First-principles data

formula & symmetry & theory & result \\
\hline
CoCN2 & P63/mmc & GGA-PBEsol & ρ$_{calc}$ 4.805 g/cc; average nearest-neighbor distance ⟨d$_{NN}$⟩ 1.430 Å; unit cell dimension a 2.936 Å; unit cell dimension c 9.165 Å; mean Co-site bond distance (CN = 6) 1.993 Å \\
Zn$_4$Cd$_2$Sc$_8$MgCa & P2/m & r²SCAN & ρ$_{calc}$ 4.446 g/cc; average nearest-neighbor distance ⟨d$_{NN}$⟩ 2.930 Å; unit cell dimension a 8.554 Å; lattice parameter b 4.905 Å; unit cell dimension c 8.614 Å; β (conventional cell) 109.8 degrees \\
Be$_4$NaAs$_2$P & C2/m & HSE & ρ$_{calc}$ 3.256 g/cc; average nearest-neighbor distance ⟨d$_{NN}$⟩ 2.298 Å; unit cell dimension a 6.430 Å; lattice parameter b 3.712 Å; unit cell dimension c 10.47 Å; β (conventional cell) 101.8 degrees \\
SrCu2GeO4 & P3221 & r²SCAN & ρ$_{calc}$ 5.647 g/cc; average nearest-neighbor distance ⟨d$_{NN}$⟩ 1.922 Å; unit cell dimension a 5.252 Å; unit cell dimension c 12.98 Å; mean O-site bond distance (CN = 3) 2.023 Å \\